Simulation summary

crystal, space group, case, theory, remark, ε(-1/+1) − E_v [eV], E_c − ε(-1/+1) [eV]
LaY7O12, C2/c, interstitial H, r2SCAN with HSE06 band edges, further charges may be stable, 3.27, 2.30